{"compound": "wurtzite GaN", "system": "complex of a substitutional aluminum impurity at the gallium site and a substitutional zinc impurity at the gallium site, charge 0, spin 1/2, about C1 symmetry, nucleus: Ga with 4 N at 1.93 to 1.96 Å, 1.95 Å from the atom with the most spin, the 3rd highest in isotropic coupling's size of 3 such", "method": "HSE06", "remark": "the isotropic part lacks core polarization", "principal ⁶⁹Ga hyperfine value (smallest in size) [MHz]": -86.0, "principal ⁶⁹Ga hyperfine value (middle in size) [MHz]": -90.2, "principal ⁶⁹Ga hyperfine value (largest in size) [MHz]": -90.7}
{"compound": "aqueous-phase conversion of [Ca(H3SiO4)(H2O)6]⁺ to [Ca(H2SiO4)(H2O)6] with release of H⁺", "system": "ligand, in any protonation state: silicate", "method": "r²SCAN-D4/SMD//B3LYP-D4 with 12 explicit outer waters", "remark": "the same calculation in ωB97M-V/SMD missed its lab check; the method's mean absolute error on like measurements is 2.6 log units", "pKa at 25 °C": 9.3}
{"compound": "a Ga dangling bond (backed by three N) near the interface of SiO2 on the polar faces of Al0.25Ga0.75N", "system": "0.6 Å into the Al0.25Ga0.75N from interface 1, the metal face, (0001), of Al0.25Ga0.75N against SiO2, total charge 0, reaction: among the atoms of Ga-Cl + H2O, a step that breaks Al-Cl and forms Al-O", "method": "r²SCAN", "remark": "one path at one site in one model; a more direct path may be much lower; may include a change elsewhere in the stack; not checked against measurements", "reverse barrier [eV]": 1.86}
{"compound": "amorphous SiO2 with 4.1 OH/nm²", "system": "band of the Si-O stretch of OH bonded to Si (mixed with the bend of OH bonded to Si; motion of the slab's own bonds; the 2nd highest in wavenumber of 3 such; one mode per cell) at the reacting site after the step O-H* + SiMe3Cl → O-SiMe3* + HCl, cell area 1.5 nm²", "method": "r²SCAN+rVV10", "remark": "such values missed their lab check in r2SCAN+rVV10; one small patch, and a learned potential made the glass; the product may have lower forms", "harmonic wavenumber [cm-1]": 993}
{"compound": "B4 ZnO", "system": "substitutional ruthenium impurity at the zinc site, at the chemical-potential limit giving the lowest formation energy, Δμ(Ru) = 0 eV, Δμ(Zn) = -1.49 eV (elemental references)", "method": "r²SCAN with HSE06 band edges", "remark": "the defect may not keep this charge in a larger cell; not checked against measurements", "formation energy with Fermi level at valence band top (charge -1) [eV]": 6.30}
{"compound": "cubic zirconium nitride (ZrN)", "space_group": "Fm-3m, no. 225", "system": "uniaxial strain εzz, z ⊥ (110), εxx = εyy = εxy = 0", "method": "r²SCAN", "remark": "past the first instability in r2SCAN", "stiffness of the softest long-wavelength acoustic wave (at 18% tensile strain) [GPa]": 11.1, "stiffness of the softest long-wavelength acoustic wave (at 21% tensile strain) [GPa]": -8.8}
{"compound": "monoclinic ZrO2", "system": "complex of a substitutional carbon impurity at the oxygen site and a substitutional titanium impurity at the zirconium site, charge -1, spin 1/2, on the O site with 4 Zr at a mean 2.21 Å, about C1 symmetry, nucleus: Zr with 6 O at 2.04 to 2.32 Å and 1 C at 2.26 Å, 2.26 Å from the atom with the most spin", "method": "HSE06", "remark": "hardly checked against measurements for such a metal; this charge is never the stable one; the isotropic part is numerically unsure by about 3 MHz; the isotropic part lacks core polarization", "isotropic ⁹¹Zr hyperfine coupling a [MHz]": -24.9}
{"compound": "theta-Al2O3", "space_group": "C2/m", "system": "Mg on Al's site next to N on O's site, charge +1, at a 3-fold site of O, C1 symmetry, atom: the defect's N, with 1 O and 2 Al as neighbours", "method": "r²SCAN", "on-site force constant (stiffest axis, with all other atoms held) [eV/Å²]": 33.5, "on-site force constant (middle axis, with all other atoms held) [eV/Å²]": 20.6, "on-site force constant (softest axis, with all other atoms held) [eV/Å²]": 7.78}
{"compound": "dimerized Ge(100)-(2×1) surface with one H per dimer atom, after 18.8 O/nm² are adsorbed", "system": "removal of one surface atom as GeO(g), 1.28 nm² surface cell", "method": "HSE06//r²SCAN+rVV10", "remark": "not checked against measurements; a rebuilt layer, which a real surface needn't reach; an upper bound", "removal energy (at the easiest site found, with any ligands taken from the surface) [eV]": 4.04}
{"compound": "elementary step CCHCHC(O)CCHCHC* + * → CCHCHCCCHCHC* + O* on Pt(111)", "method": "r²SCAN+rVV10//rev-vdW-DF2", "remark": "not checked against measurements", "reaction energy (each species adsorbed separately) [eV]": 0.36}
{"compound": "Ta–Br bond cleavage in TaBr* on Al-terminated Al3Ta(110) precovered to 2.9 I per nm²", "system": "surface cell area 1.4 nm²", "method": "r²SCAN+rVV10//rev-vdW-DF2", "remark": "the same calculation in rev-vdW-DF2 missed its lab check on clean surfaces' barriers", "energy of the transition state less that on the clean surface, both relative to the gas [eV]": -1.24}
{"compound": "single S atom on freestanding graphene with a pore formed by removing one C₆ ring and replacing the 6 edge atoms with O", "method": "RPBE-D3(0) on r²SCAN+rVV10 geometries", "remark": "r2SCAN+rVV10 missed the one such barrier measured; partly strain, at r2SCAN+rVV10's lattice constant", "energy relative to an adatom on the pristine sheet (at the transition state for passing through) [eV]": 0.85}
{"compound": "AB-type Ru-on-Ru(10-11) thermal ALD (A = Ru(acac)3, B = O3)", "system": "doses: 10 Pa for 2 s then 100 Pa for 10 s, with 5 s purges, acac: acetylacetonate", "method": "a mean-field microkinetic model on r²SCAN+rVV10//rev-vdW-DF2 (worse than guessing on published processes)", "remark": "this model missed its lab check; the precursor already loosens a ligand as it lands; the model has no sink for the precursor's carbon, so any that stays limits growth; saturation is unsure, as dense layers rebuild the surface", "lowest temperature of the ALD window (scanned from 50 to 400 °C) [°C]": 200}
{"compound": "gaseous TaHCl2", "system": "name: dichlorohydridotantalum", "method": "binary-encounter-Bethe (BEB) theory on G0W0 levels//ωB97X-D3(BJ)", "remark": "not checked against measurements", "electron-impact ionization rate coefficient (Maxwellian electrons, kT = 2 eV) [m³/s]": 5.3e-16, "electron-impact ionization rate coefficient (Maxwellian electrons, kT = 3 eV) [m³/s]": 3.6e-15, "electron-impact ionization rate coefficient (Maxwellian electrons, kT = 5 eV) [m³/s]": 2.1e-14, "electron-impact ionization rate coefficient (Maxwellian electrons, kT = 10 eV) [m³/s]": 9.9e-14}
{"compound": "RhCl(PF3)2 adsorbed on Rh(211) precovered with 4.5 Si per nm²", "system": "1.78 nm² cell", "method": "rev-vdW-DF2", "remark": "this method missed its lab check on clean surfaces; a bond is so stretched that an adsorbate may be little more than its pieces; it may split as it lands", "adsorption energy (negative if bound) [eV]": -4.19}
{"compound": "CHOH* on Mo(110) at an EtCp precoverage of 2.3 nm⁻²", "system": "surface cell area 1.75 nm²", "method": "r²SCAN+rVV10//rev-vdW-DF2", "remark": "the same calculation in rev-vdW-DF2 missed its lab check on clean surfaces; an adsorbed state may be short-lived; the clean surface's cell may differ in width", "change in adsorption energy from the clean surface (positive if weaker) [eV]": 0.20}
{"compound": "decomposition of Si2H6* to SiH3SiH2* + H* over silicon-terminated TaSi2(10-12) with preadsorbed bromine (7.9 atoms/nm²)", "system": "surface cell area 1.53 nm²", "method": "harmonic transition-state theory on optB88-vdW//rev-vdW-DF2", "remark": "the same calculation in rev-vdW-DF2 missed its lab check on clean surfaces' barriers; the surface itself rearranges; an adsorbed state may be short-lived; the layer has a lower arrangement that the search missed; the saddle has no imaginary mode on a rigid slab; the layer rearranges into a higher form than its reference, and a lower one may exist; may include a further rebuilding of the surface; DFT didn't follow the whole path", "log10 of the backward rate constant in s⁻¹ (300 °C, per site at unit coverages)": 8.6}
{"compound": "W(110), with half a layer of O in threefold hollows (2×1), after adsorbing 7.1 Cl per nm²", "system": "reaction Cl(g) → Cl(surface), 1.13 nm² cell", "method": "RPBE//r²SCAN+rVV10", "remark": "r2SCAN+rVV10 missed its lab check; a rebuilt layer, which a real surface needn't reach", "mean reaction energy (from zero up to this coverage) [eV]": -2.59}
{"compound": "Ga2O3 in the amorphous phase", "system": "O atom (bonded to 3 Ga at 1.84 to 2.13 Å) (the higher in coupling of 2 such), undefected host, quenched structure no. 7", "method": "r²SCAN", "remark": "such values missed their lab check; a learned potential made the glass", "quadrupole coupling C_Q of ¹⁷O [MHz]": 5.11, "field-gradient asymmetry η": 0.30}
{"compound": "hydroxylated (001) surface of anatase TiO2 with 4.7 terminal OH groups per nm²", "system": "I atom (in H2ISi; bonded to Si; accepting 2 H bonds from O) of reacted SiH2I2 (split into H2ISi (on O) and I (on Ti)), adsorbed at a surface density of 0.78 × 10¹⁴ per cm²", "method": "HSE06 ΔSCF on r²SCAN+rVV10 geometries", "remark": "its lab check passed, but had no case like this; the real surface's full reconstruction is left out; other products may be lower", "core-level I 3d5/2 binding energy (from the vacuum level of the adsorbate-free surface, calibrated to one measured line) [eV]": 625.43}
{"compound": "clean Ta(110)", "system": "ordered monolayer of the thiol C6HF5S (R-SH → RS* + ½ H2, R = pentafluorophenyl), 3.72 molecules/nm², 2 per cell", "method": "r²SCAN+rVV10 on rev-vdW-DF2 geometries", "remark": "this kind of calculation missed its lab check; such changes were mostly too negative; a packing with broken molecules is lower, so the layer may not last", "change in work function on coating [eV]": -0.52}
{"compound": "wurtzite Al0.67Sc0.33N(0001) capacitor with short-circuited Mo(110) electrodes", "system": "8 cation planes thick, ordered alloy with zigzag chains of the rarer cation, bcc Mo strained to fit the film, abrupt single-domain model, with Al in place of the metal of the electrode's first plane at its top interface, polarized toward the top interface, at the interface that the polarization points toward", "method": "r²SCAN+rVV10", "remark": "not checked against measurements; an electrode reconstructed", "areal density of contacts from the film's Al to the electrode's Al [per nm²]": 4.8, "shortest length of contacts from the film's Al to the electrode's Al [Å]": 2.77, "mean length of contacts from the film's Al to the electrode's Al [Å]": 2.79, "areal density of contacts from the film's Sc to the electrode's Al [per nm²]": 9.6, "shortest length of contacts from the film's Sc to the electrode's Al [Å]": 3.05, "mean length of contacts from the film's Sc to the electrode's Al [Å]": 3.17}
{"compound": "2H-AlN", "system": "complex of a substitutional zirconium impurity at the aluminum site and a nitrogen self-interstitial, charge +1, spin 1/2, about C1 symmetry, nucleus: Al with 4 N at 1.86 to 1.91 Å, 2.42 Å from the atom with the most spin", "method": "HSE06", "quadrupole coupling eQVzz/h of ²⁷Al [MHz]": 11.8, "field-gradient asymmetry η": 0.38, "net spin on the atom (in its Voronoi cell) [electrons]": 0.021, "net s spin on the atom (in its PAW sphere) [electrons]": 0.004, "net p spin on the atom (in its PAW sphere) [electrons]": 0.008, "net d spin on the atom (in its PAW sphere) [electrons]": 0.009}
{"compound": "rutile SnO2", "system": "complex of a substitutional nitrogen impurity at the oxygen site and a substitutional nitrogen impurity at the oxygen site, charge -1, spin 1/2, about Cs symmetry, nucleus: Sn with 1 N at 2.02 Å and 5 O at 2.08 to 2.10 Å, 4.18 Å from the atom with the most spin, mean of 2 alike", "method": "DD-PBE0 on HSE06 geometries", "remark": "the isotropic part lacks core polarization", "isotropic ¹¹⁹Sn hyperfine coupling a [MHz]": 30.8, "axial ¹¹⁹Sn hyperfine coupling b (A∥ = a + 2b) [MHz]": 0.58}